DFT results

the gas-phase protolysis Ni(Me-amd)2 + HI → Ni(Me-amd)I + HMe-amd (HMe-amd: N,N'-dimethylacetamidine, Me-amd: N,N'-dimethylacetamidinate) was studied in ωB97X-D3(BJ), where its Ni-I distance (new bond in the first product) equals 2.44 Å, its Ni-I Mayer bond order (new bond in the first product) equals 1.06, its Hirshfeld charge on the Ni in the first product equals 0.31 e, its H-N distance (new bond in the second product) equals 1.00 Å and its H-N Mayer bond order (new bond in the second product) equals 0.97.